DFT results

We ran SCAN+rVV10 on NaCaClBr2 (space group Cmcm) and found that its harmonic mean of the directional hole effective masses is 1.414 mₑ.

When rhombohedral ordered Cd$_{0.8}$Hg$_{0.2}$S$_{0.8}$Se$_{0.2}$ (space group R3m) is calculated with DFT (r2SCAN), the harmonic mean of the directional hole effective masses is 0.286 mₑ.